Computed values

Compound & Space group & Case & Functional & Remark & Result \\
\hline
ZrHfO$_4$ & Pc & N$_{O}$, at an O site coordinated by 1 Hf and 2 Zr (mean distance 2.11 Å), magnetic moment 0 μB in charge state +3 and 1 μB in charge state +2, metastable configuration in charge state +2 & DD-r²SCAN & it has rearranged away from the named sites; a lower electronic state was found; such values missed their lab check & vertical optical emission energy, conduction band to defect, charge +3 before capture 0.67 eV \\
wurtzite AlN & P6$_3$mc & Os$_{Al}$, spin state with total moment 0 μB for defect charge +1 and 1 μB for defect charge 0 & HSE & such energies were too low in their lab check & vertical optical emission energy, conduction band to defect, charge +1 before capture 1.64 eV; E$_{abs}$ for electron photoemission to the conduction band from q = 0 (vertical) 3.20 eV; vertical luminescence energy for valence-band hole capture, initial defect charge 0 2.40 eV; E$_{opt}$ (vertical), hole photoionization to the valence band from charge +1 3.96 eV \\
zinc-blende GaP & F-43m & Zr on Ga's site, net spin 1 μB at charge 0 and 2 μB at charge -1 & r²SCAN & such energies were too low in their lab check & vertical optical emission energy, conduction band to defect, charge 0 before capture 0.16 eV; E$_{abs}$ for electron photoemission to the conduction band from q = -1 (vertical) 0.30 eV; vertical luminescence energy for valence-band hole capture, initial defect charge -1 1.55 eV; E$_{opt}$ (vertical), hole photoionization to the valence band from charge 0 1.68 eV \\
zinc-blende AlAs & F-43m & vacancy of As, net spin 0 μB at charge +3 and 1 μB at charge +2 & HSE & one charge is never the lowest (negative U); such energies were too low in their lab check & vertical optical emission energy, conduction band to defect, charge +3 before capture 1.19 eV; E$_{opt}$ (vertical), hole photoionization to the valence band from charge +3 0.89 eV \\
monoclinic HfO$_2$ & - & In$_{Hf}$-H$_{i}$ complex, total magnetic moment 1 μB for q = -1 and 0 μB for q = -2, metastable configuration at q = -1 & HISS & one charge is never the lowest (negative U); the pair isn't bound at some charges; the host also self-traps holes; such values missed their lab check & vertical luminescence energy for valence-band hole capture, initial defect charge -2 1.62 eV; E$_{opt}$ (vertical), hole photoionization to the valence band from charge -1 5.80 eV \\
β-Si$_3$N$_4$ & P6$_3$/m & B$_{Si}$-C$_{N}$ complex, N site surrounded by 3 Si atoms averaging 1.73 Å away, m$_{tot}$(q = 0) = 0 μB, m$_{tot}$(q = -1) = 1 μB & HSE & such energies were too low in their lab check & vertical optical emission energy, conduction band to defect, charge 0 before capture 0.63 eV; E$_{abs}$ for electron photoemission to the conduction band from q = -1 (vertical) 4.98 eV; vertical luminescence energy for valence-band hole capture, initial defect charge -1 0.79 eV; E$_{opt}$ (vertical), hole photoionization to the valence band from charge 0 5.14 eV \\
molybdenite (MoS$_2$) & P6$_3$/mmc & F$_{S}$, spin state with total moment 0 μB for defect charge +1 and 1 μB for defect charge 0 & r²SCAN & such energies were too low in their lab check & vertical optical emission energy, conduction band to defect, charge +1 before capture 0.29 eV; E$_{abs}$ for electron photoemission to the conduction band from q = 0 (vertical) 0.91 eV; vertical luminescence energy for valence-band hole capture, initial defect charge 0 0.08 eV; E$_{opt}$ (vertical), hole photoionization to the valence band from charge +1 0.70 eV \\
rhombohedral AlLaO$_3$ & R$\bar{3}$c & Cu$_{Al}$, spin state with total moment 1 μB for defect charge +1 and 2 μB for defect charge 0 & HSE & such energies were too low in their lab check & vertical optical emission energy, conduction band to defect, charge +1 before capture 4.38 eV; E$_{opt}$ (vertical), hole photoionization to the valence band from charge +1 1.09 eV \\
wurtzite GaN & P63mc & interstitial Ta, net spin 1 μB at charge +2 and 0 μB at charge +1, in a metastable form at charge +2 & HSE & the same atoms are lower as another defect; such energies were too low in their lab check & vertical optical emission energy, conduction band to defect, charge +2 before capture 0.47 eV; E$_{abs}$ for electron photoemission to the conduction band from q = +1 (vertical) 2.02 eV; vertical luminescence energy for valence-band hole capture, initial defect charge +1 1.19 eV; E$_{opt}$ (vertical), hole photoionization to the valence band from charge +2 2.75 eV \\
diamond-cubic Ge & Fd-3m & In on Ge's site next to In on Ge's site, net spin 0 μB at charge 0 and 1 μB at charge -1 & HSE & the pair isn't bound at some charges; such energies were too low in their lab check & vertical optical emission energy, conduction band to defect, charge 0 before capture 0.34 eV; E$_{abs}$ for electron photoemission to the conduction band from q = -1 (vertical) 0.62 eV; vertical luminescence energy for valence-band hole capture, initial defect charge -1 0.17 eV; E$_{opt}$ (vertical), hole photoionization to the valence band from charge 0 0.45 eV \\
monoclinic ZrO2 & P21/c & Pd on Zr's site, net spin 1 μB at charge -1 and 0 μB at charge -2, in a metastable form at charge -1 & DD-r²SCAN & the host also self-traps holes; such values missed their lab check & vertical luminescence energy for valence-band hole capture, initial defect charge -2 1.32 eV; E$_{opt}$ (vertical), hole photoionization to the valence band from charge -1 3.78 eV \\
rutile TiO$_2$ & P4$_2$/mnm & Ru$_{Ti}$, total magnetic moment 3 μB for q = +1 and 2 μB for q = 0, metastable configuration at q = +1 & HISS & depends on the cell's size; the host also self-traps holes; such values missed their lab check & vertical luminescence energy for valence-band hole capture, initial defect charge 0 0.93 eV; E$_{opt}$ (vertical), hole photoionization to the valence band from charge +1 2.74 eV \\
bixbyite In2O3 & Ia-3 & Zn on In's site, on the In site with 6 O neighbours at a mean 2.19 Å, net spin 1 μB at charge 0 and 0 μB at charge -1, in a metastable form at charge 0 & DD-r²SCAN & the same atoms are lower as another defect; such values missed their lab check & vertical optical emission energy, conduction band to defect, charge 0 before capture 0.85 eV; E$_{abs}$ for electron photoemission to the conduction band from q = -1 (vertical) 2.95 eV \\
low quartz (SiO$_2$) & - & Zr$_{Si}$-V$_{Si}$ complex, spin state with total moment 1 μB for defect charge +1 and 0 μB for defect charge 0 & r²SCAN & such energies were too low in their lab check & vertical optical emission energy, conduction band to defect, charge +1 before capture 4.58 eV; E$_{opt}$ (vertical), hole photoionization to the valence band from charge +1 2.03 eV \\
alpha-quartz GeO$_2$ & - & V$_{Ge}$, spin state with total moment 1 μB for defect charge -3 and 0 μB for defect charge -4 & HISS & one charge is never the lowest (negative U); an unsure charge correction; such values missed their lab check & vertical optical emission energy, conduction band to defect, charge -3 before capture 0.29 eV; E$_{abs}$ for electron photoemission to the conduction band from q = -4 (vertical) 4.59 eV; vertical luminescence energy for valence-band hole capture, initial defect charge -4 2.32 eV; E$_{opt}$ (vertical), hole photoionization to the valence band from charge -3 6.63 eV \\
cubic diamond (C) & - & S$_{C}$-H$_{i}$ complex, spin state with total moment 0 μB for defect charge +1 and 1 μB for defect charge 0 & HISS & such values missed their lab check & vertical optical emission energy, conduction band to defect, charge +1 before capture 1.01 eV; E$_{abs}$ for electron photoemission to the conduction band from q = 0 (vertical) 2.09 eV; vertical luminescence energy for valence-band hole capture, initial defect charge 0 3.93 eV; E$_{opt}$ (vertical), hole photoionization to the valence band from charge +1 5.01 eV \\